Calculated properties

* YLu2ScO6 [R3], +1% (11-20) biaxial strain, out-of-plane dimension fixed: DFT-r2SCAN computed Eg 4.6 eV
* Ge3Si7 [Cm], -2% isotropic strain within the (100) plane: GFN1-xTB (tight binding) computed Eg 0.2 eV [measured: Si0.7Ge0.3 (alloy, amorphous): optical gap 1.55 eV (film, hydrogenated (a-Si1-xGex:H), glow discharge)]